Calculated properties

Task: estimate the TASK result for N replacing O, plus added H, near the interface of an amorphous SiO₂ layer on amorphous InGaZnO₄ (6.3 angstroms inside the InGaZnO₄ (amorphous) from interface 2) (remark: one site in one model; a metastable level in HSE06; includes a wider rearrangement of the stack; an unsure charge correction; the same calculation in HSE06 missed its lab check).
Answer: +2/+1 CTL referenced to the VBM of amorphous InGaZnO₄ 1.38 eV